Simulation summary

[HSE06] Ga7AlAs8 in F-43m, Cl on As's site, an ordered alloy, on the 16e site with 4 Ga neighbours at a mean 2.46 Å: shortest Cl–Ga separation, defect charge 0 = 2.41 Å, Cl displacement from the ideal lattice site, charge state 0 = 0.97 Å